Calculated properties

Calculations on thermal atomic layer deposition of rhodium on Rh(111) from alternating pulses of Rh(hfac)(CO)2 and O2 (doses: 10 Pa for 2 s then 100 Pa for 10 s, with 5 s purges, hfac: hexafluoroacetylacetonate) with a mean-field microkinetic model on rev-vdW-DF2 (worse than guessing on published processes) (remark: this model missed its lab check; the model has no sink for the precursor's carbon, so any that stays limits growth; no growth of Rh, with solid C favoured; that may be false, as this functional puts deposition too far uphill) yield a net Rh gain per ALD cycle at a substrate temperature of 100 °C of 0.00 atoms/nm².